Simulation summary

| crystal | space group | case | theory | result |
|---|---|---|---|---|
| GaSnTi2 | I-4m2 | - | DFT (PBEsol) | second-order elastic constant C13 47.36 GPa; second-order elastic constant C33 239.8 GPa; second-order elastic constant C44 58.15 GPa; direction-averaged Drude plasma frequency 3.579 eV; ωp (basal plane) 3.549 eV; ħω_p,c 3.638 eV |
| L12 NbRh3 | - | -1.5% (110) biaxial strain | HSE12 | DOS within ~0.2 eV of EF 0.305 states/eV per atom; ⟨vF⟩ 7.677 10⁵ m/s; total energy per atom referenced to zero strain 12.77 meV/atom; ⟨σ∥⟩ (tension positive) -9.901 GPa |